Simulation summary

When cubic F$_6$Fr$_2$KYb in Fm$\bar{3}$m is calculated with r2SCAN, the μ_Yb is 0.96 μB.